Formula, Symmetry, System, Method, Remark, Total spin population on the Hf atoms [electrons], Total spin population on the N atoms [electrons], Total spin population on the O atoms [electrons], Total spin population on the Si atoms [electrons]
o-HfO2, "Pca2_1, orthorhombic", "(N_O–Si_Hf) defect complex, charge 0, spin 1/2, on the O site with 3 Hf at a mean 2.10 Å, about C1 symmetry", r2SCAN on HSE06 geometries, this charge is never the stable one; the electron may be partly the host's own, -0.01, 0.83, 0.19, -0.01